Computed values

crystal; symmetry; system; theory; remark; result; measured
rock-salt PbTe; Fm-3m; (111) surface, ending in half a plane of Te over Pb, from the bulk band edges; HSE06 hybrid DFT; -; ionisation energy 5.3 eV; PbTe (Fm-3m): ionisation energy 5 eV (photoemission threshold)
InAlN2; Pmc21; -; r2SCAN meta-GGA; -; "E_hull 39 meV atom⁻¹; cohesive energy 4.72 eV/atom; D_calc 5.52 g/cc"; -
calcium orthostannate; Pbam; Li_Ca; r2SCAN with HSE06 band edges; -; "N_unpaired (q = +2) 1; N_unpaired (q = +1) 0.00; N_unpaired (q = 0) 1; N_unpaired (q = -1) 0.00"; -
BaAl2O7B2; R32; K_Ba; DD-RSH-CAM; further charges may be stable; "(1-/0) charge transition level above the VBM 2.47 eV; (1-/0) charge transition level below the CBM 6.78 eV"; -
LaNiO2(O2); P-1; (011) surface, ending in O over O, from the bulk band edges; r2SCAN+U; -; electron affinity (EA) 5.4 eV; -
B-type Sc2O3; C2/m; interstitial Sc; r2SCAN with HSE06 band edges; -; PL FWHM (300 K, hole capture, initial charge +2) 0.60 eV; -
La2Ni5B4; C2/m; (001) surface, ending in half a plane of Ni over La; r2SCAN meta-GGA; -; electron work function 2.5 eV; -
CuDy3GeSe7; P63; F_Se, on the 6c site with fractional coordinates (0.11, 0.26, 0.45); r2SCAN with HSE06 band edges; -; "N_unpaired (q = +1) 0.00; N_unpaired (q = 0) 1"; -